DFT results

With r2SCAN + T-matrix and Boltzmann transport, we obtain for Co at the Ga position (CoGa) in Ga1 N1 (charge state +2, free-carrier scattering neglected, defect concentration 1 × 10²⁰ cm⁻³, directionally averaged) (remark: this method missed its lab check on dopants that give free carriers; the defect's scattering is probably a little low; the change in the bonds probably reaches beyond the atoms calculated) a lattice contribution to thermal conductivity at 300 K including boundary scattering with L$_{b}$ = 20 nm of 17.1 W m⁻¹ K⁻¹, a lattice contribution to thermal conductivity at 300 K including boundary scattering with L$_{b}$ = 100 nm of 40.5 W m⁻¹ K⁻¹ and a lattice contribution to thermal conductivity at 300 K including boundary scattering with L$_{b}$ = 1000 nm of 87.4 W m⁻¹ K⁻¹. With r2SCAN + T-matrix and Boltzmann transport, we obtain for Ru on Si's site in 4H-SiC (P63mc) (4H polytype, hexagonal (h) Si site, charge +1, 1 unpaired electron, no free-carrier scattering, 1e20 defects/cm³, averaged over directions) (remark: this method missed its lab check on dopants that give free carriers; the defect's scattering is probably a little low; leaves out scattering by the defect's spin or reorientation; rough, as its electronic state depends on the k-points; sensitive to a small gap between the defect's levels) a lattice contribution to thermal conductivity at 300 K including boundary scattering with L$_{b}$ = 20 nm of 24.8 W m⁻¹ K⁻¹, a lattice contribution to thermal conductivity at 300 K including boundary scattering with L$_{b}$ = 100 nm of 51.3 W m⁻¹ K⁻¹ and a lattice contribution to thermal conductivity at 300 K including boundary scattering with L$_{b}$ = 1000 nm of 83.0 W m⁻¹ K⁻¹. With r2SCAN + T-matrix and Boltzmann transport, we obtain for Fe at the Ga position (FeGa) in Ga1 In1 O4 Zn1 (R3m, No. 160) (ordered structure, neutral charge state, 5 unpaired electrons, defect concentration 1×10²⁰ cm⁻³) (remark: this method missed its lab check; leaves out scattering by the defect's spin or reorientation; the real, disordered material conducts heat much less well) a κ$_{ph}$(300 K) along c of 17.2 W m⁻¹ K⁻¹. With HSE06 (partly with r2SCAN force constants) + T-matrix and Boltzmann transport, we obtain for La at the In position (LaIn) in In1 N1 (neutral defect, directionally averaged) (remark: the same calculation in r2SCAN missed its lab check) a lattice thermal conductivity at 300 K for a defect concentration of 1 × 10¹⁷ cm⁻³ of 132 W m⁻¹ K⁻¹, a lattice component of the thermal conductivity at 300 K with 1 × 10¹⁸ defects per cm³ of 131 W m⁻¹ K⁻¹, a k$_{L}$ (300 K, defect conc. 1e19 cm⁻³) of 119 W m⁻¹ K⁻¹, a 300 K lattice thermal conductivity at a defect density of 1E20 cm-3 of 76.7 W m⁻¹ K⁻¹ and a κ$_{ph}$ (T = 300 K, n$_{def}$ = 1 × 10²¹ cm⁻³) of 27.1 W m⁻¹ K⁻¹. Calculations on S at the O position (SO) in beta-Ga$_{2}$O$_{3}$ (C2/m, No. 12) (3-coordinated O site (2 octahedral Ga neighbours), q = +2, off-center S, phonon–free-carrier scattering excluded, averaged over directions) with PBEsol (partly with r2SCAN force constants) + T-matrix and Boltzmann transport (remark: the same calculation in r2SCAN missed its lab check on dopants that give free carriers; the defect's scattering is probably a little low) yield a lattice thermal conductivity at 300 K for a defect concentration of 1 × 10¹⁷ cm⁻³ of 17.0 W m⁻¹ K⁻¹, a lattice component of the thermal conductivity at 300 K with 1 × 10¹⁸ defects per cm³ of 16.9 W m⁻¹ K⁻¹, a k$_{L}$ (300 K, defect conc. 1e19 cm⁻³) of 16.4 W m⁻¹ K⁻¹, a 300 K lattice thermal conductivity at a defect density of 1E20 cm-3 of 13.4 W m⁻¹ K⁻¹ and a κ$_{ph}$ (T = 300 K, n$_{def}$ = 1 × 10²¹ cm⁻³) of 7.20 W m⁻¹ K⁻¹. With PBEsol (partly with r2SCAN force constants) + T-matrix and Boltzmann transport, we obtain for As at the Hf position (AsHf) in m-HfO$_{2}$ (charge state +1, free-carrier scattering neglected, defect concentration 1 × 10²⁰ cm⁻³, directionally averaged) (remark: the same calculation in r2SCAN missed its lab check on dopants that give free carriers; the host's anharmonic force constants fit less well than usual) a κ$_{L}$ (300 K, defect mass perturbation only) of 12.6 W m⁻¹ K⁻¹. Calculations on O on Sb's site in AlSb (F-43m) (charge +1, O relaxed off the site, no free-carrier scattering) with PBEsol (partly with r2SCAN force constants) + T-matrix and Boltzmann transport (remark: the same calculation in r2SCAN missed its lab check on dopants that give free carriers; the defect's scattering is probably a little low; rough, as it's largely extrapolated to long waves) yield a κ$_{ph}$ (T = 300 K, n$_{def}$ = 1 × 10²¹ cm⁻³) of 3.54 W m⁻¹ K⁻¹. Calculations on Se at the N position (SeN) in beta-Si$_{3}$N$_{4}$ (site: N 2c (3-fold axis), charge state: -1, 1E20 defects/cc, w/o free-carrier scattering, directional avg.) with PBEsol (partly with r2SCAN force constants) + T-matrix and Boltzmann transport (remark: the same calculation in r2SCAN missed its lab check on dopants that give free carriers; the defect's scattering is probably a little low; may not be converged in the phonon mesh; this method makes the pure crystal's conductivity far too high) yield a lattice contribution to thermal conductivity at 300 K including boundary scattering with L$_{b}$ = 20 nm of 15.1 W m⁻¹ K⁻¹, a lattice contribution to thermal conductivity at 300 K including boundary scattering with L$_{b}$ = 100 nm of 26.0 W m⁻¹ K⁻¹ and a lattice contribution to thermal conductivity at 300 K including boundary scattering with L$_{b}$ = 1000 nm of 40.7 W m⁻¹ K⁻¹. Calculations on Cr on Zn's site in wurtzite ZnO (P63mc) (charge +2, 2 unpaired electrons, no free-carrier scattering, 1e20 defects/cm³) with HSE06 (partly with r2SCAN force constants) + T-matrix and Boltzmann transport (remark: the same calculation in r2SCAN missed its lab check on dopants that give free carriers; the defect's scattering is probably a little low; leaves out scattering by the defect's spin or reorientation) yield a κ$_{L}$ (⊥ c, 300 K) of 40.6 W m⁻¹ K⁻¹ and a κ$_{ph}$(300 K) along c of 40.6 W m⁻¹ K⁻¹. Calculations on Ti at the Al position (TiAl) in Al1 N1 (1 × 10^20 defects per cm^3, each with charge -1 and 2 unpaired electrons, no scattering by free carriers, mean over crystal directions) with HSE06 (partly with r2SCAN force constants) + T-matrix and Boltzmann transport (remark: the same calculation in r2SCAN missed its lab check on dopants that give free carriers; the defect's scattering is probably a little low; leaves out scattering by the defect's spin or reorientation) yield a lattice contribution to thermal conductivity at 300 K including boundary scattering with L$_{b}$ = 20 nm of 28.8 W m⁻¹ K⁻¹, a lattice contribution to thermal conductivity at 300 K including boundary scattering with L$_{b}$ = 100 nm of 58.9 W m⁻¹ K⁻¹ and a lattice contribution to thermal conductivity at 300 K including boundary scattering with L$_{b}$ = 1000 nm of 95.1 W m⁻¹ K⁻¹. With r2SCAN + T-matrix and Boltzmann transport, we obtain for B on O's site in bixbyite In2O3 (Ia-3) (charge +5, B relaxed off the site, like an interstitial beside a vacancy, no free-carrier scattering) (remark: this method missed its lab check on dopants that give free carriers; the defect's scattering is probably a little low; rough, as it's largely extrapolated to long waves) a κ$_{ph}$ (T = 300 K, n$_{def}$ = 1 × 10²¹ cm⁻³) of 4.19 W m⁻¹ K⁻¹.